Simulation summary

Crystal  Space group  Method  Remark  Excess enthalpy over a mechanical mixture of C2 HfSi3O8 and C2 HfSn3O8 [meV per atom]
HfSnSi2O8  #1  r2SCAN+rVV10  doubtful: it includes the strain energy of another functional's geometry  2.722